Within hybrid DFT (HSE06), a (110) slab of ZrAuZn2 intermetallic in Fm-3m (film thickness 4.5 Å) (remark: doubtful) is found to have an electronic DOS in a window of about ±0.2 eV centered on the Fermi energy of 0.619 states/eV per atom. A (110) slab of YScPd2 intermetallic in Fm-3m (film thickness 9.5 Å) was studied in DFT (r2SCAN), where its electronic DOS in a window of about ±0.2 eV centered on the Fermi energy equals 0.664 states/eV per atom. Within r²SCAN+SOC, a (110) slab of CuInSn2 intermetallic in P4/mmm (film thickness 9.1 Å) (remark: doubtful) is found to have an electronic DOS in a window of about ±0.2 eV centered on the Fermi energy of 0.388 states/eV per atom. Within BEEF-vdW, a (10-10) film of manganese germanide Mn2Ge (t ≈ 14 Å, outermost Mn atoms replaced with Fe) is found to have an electronic DOS in a window of about ±0.2 eV centered on the Fermi energy of 0.977 states/eV per atom, a DOS spin polarization near E_F of -24.08 % and a maximum local spin moment of 2.596 μB. Within DFT (PBEsol), a (100) slab of BaSr2Pd2 intermetallic in Cmc21 (film thickness 8.9 Å) is found to have an electronic DOS in a window of about ±0.2 eV centered on the Fermi energy of 0.540 states/eV per atom. Within LDA (VWN), a (110) slab of MnCoPtAl intermetallic in F-43m (film thickness 6.3 Å) is found to have an electronic DOS in a window of about ±0.2 eV centered on the Fermi energy of 0.833 states/eV per atom and a maximum local spin moment of 3.566 μB. Within DFT (r2SCAN), the (010) surface of Y2Rh2Zn in C2/c (10.6 Å film) is found to have an electronic DOS in a window of about ±0.2 eV centered on the Fermi energy of 0.563 states/eV per atom. Within DFT (r2SCAN), Co3Ag in P-6m2 is found to have an electronic DOS in a window of about ±0.2 eV centered on the Fermi energy of 0.795 states/eV per atom, an average Fermi velocity of 3.304 10⁵ m/s, a DOS spin polarization near E_F of -66.59 %, a polycrystalline shear modulus in the Voigt-Reuss-Hill approximation of 61.81 GPa, an aggregate Young's modulus Y (VRH) of 164.9 GPa and a C11 of 265.5 GPa. MgAuZn2 intermetallic in I-4m2 was studied in rev-vdW-DF2, where its electronic DOS in a window of about ±0.2 eV centered on the Fermi energy equals 0.249 states/eV per atom and its average Fermi velocity equals 10.91 10⁵ m/s. Within rMS-RPBEl, a (001) slab of Hf2CN in I41/amd (film thickness 9.1 Å) is found to have an electronic DOS in a window of about ±0.2 eV centered on the Fermi energy of 0.160 states/eV per atom. Within DFT (PBEsol), a (110) slab of W5RuIr4 intermetallic in P4/mmm (film thickness 7.8 Å) is found to have an electronic DOS in a window of about ±0.2 eV centered on the Fermi energy of 0.993 states/eV per atom. Within WC, a (100) slab of ScZn2Ga2 intermetallic in I4/mmm (film thickness 7.8 Å) (remark: doubtful) is found to have an electronic DOS in a window of about ±0.2 eV centered on the Fermi energy of 0.663 states/eV per atom. The (100) surface of YRh2B2C in I4/mmm (3.7 Å film) was studied in DFT (PBEsol), where its electronic DOS in a window of about ±0.2 eV centered on the Fermi energy equals 0.413 states/eV per atom. A (001) slab of zirconium nitride Zr4N5 in C2/m (film thickness 6.8 Å) was studied in DFT (PBEsol), where its electronic DOS in a window of about ±0.2 eV centered on the Fermi energy equals 0.247 states/eV per atom. A (10-10) slab of MnCuGa intermetallic in P-62m (film thickness 8.1 Å) was studied in DFT (PBEsol), where its electronic DOS in a window of about ±0.2 eV centered on the Fermi energy equals 0.637 states/eV per atom, its DOS spin polarization near E_F equals -45.07 % and its maximum local spin moment equals 3.432 μB. Within DFT (r2SCAN), a (010) slab of zirconium palladium silicide ZrPd2Si2 in Cmc21 (film thickness 16.8 Å) is found to have an electronic DOS in a window of about ±0.2 eV centered on the Fermi energy of 0.458 states/eV per atom.